Calculated properties

* PdAuCa2 [P4/mmm, No. 123]: DFT (r2SCAN) formation energy -0.75 eV per atom
* CdAsO2Cl [P21/m, No. 11], lattice fixed to that of CdSbO2Cl: r2SCAN+D4 computed electronic band gap 2.73 eV
* SnMg4S3Se2 [Imm2, No. 44]: DFT (LDA) computed electronic band gap 0.40 eV
* chalcopyrite MgSnAs2 [I-42d]: MGGAC computed electronic band gap 1.83 eV
* gamma-germanium nitride [Fd-3m, No. 227], +2% [001] uniaxial strain, lateral dimensions fixed: hybrid DFT (HSE06) average distance from each atom to its closest neighbor 1.927 angstrom, shortest Ge–neighbor distance in the first coordination shell 1.903 angstrom, first-shell Ge bond distance (max.) 2.015 angstrom
* SnAg2BeS4 [I-42m, No. 121]: DFT (PBEsol) (remark: without LO-TO splitting) ω_max(Γ) 556 1/cm
* CuCdBa [P-6m2, No. 187]: DFT (PBEsol) lowest optical phonon frequency at Γ (imaginary shown as negative) 83.67 1/cm, basal-plane resistivity due to electron-phonon scattering at room temperature 19.02 μΩ·cm, 300 K lattice-scattering resistivity along c 31.50 μΩ·cm, λ 0.414, electron mean free path λ (300 K) 7.242 nm
* Bi2STeBr2 [P3m1, No. 156]: PET-MAD-S 1.6+D3(BJ) (machine-learned potential) lowest optical phonon frequency at Γ (imaginary shown as negative) 20.18 1/cm